Task: estimate the r²SCAN result for hexagonal Co3Ge2Sn in P6/mmm, #191.
Answer: formation energy -0.06 eV/atom

Q: What does r2SCAN+rVV10 give for tetragonal BiBr6InRb2 in I4/m, #87?
A: The volume is 38.1 Å³/atom.